Simulation summary

A C atom (in C8H24N4Ta; bonded to 3 H and N; one of 8 alike) of the adsorbed product of the step O-H* + Ta(NMe2)5 → O-Ta(NMe2)4* + HNMe2 on (101) face of alpha-cristobalite SiO2 carrying 4.9 hydroxyls per square nanometre as single silanols (adsorption density 0.61 nm⁻²) was studied in r2SCAN ΔSCF on r2SCAN+rVV10 geometries (remark: its lab check passed, but had no case like this; the product may have lower forms), where its C 1s core-electron binding energy (CEBE) from the adsorbate-free substrate's vacuum level on a scale anchored to one measured line equals 291.10 eV. Silver replacing gallium (Ag_{Ga}) in β-Ga2O3 (on Ga bonded to 6 O at 2.00 Å on average, magnetization 1 μB per cell at charge -1 and 0 μB per cell at charge -2) was studied in HSE06 (remark: the host also self-traps holes; from an extrapolated curve; such barriers missed their lab check, and real ones can be far lower), where its classical thermal barrier for hole capture from the 1D configuration-coordinate model, starting charge state -2 equals 1.28 eV.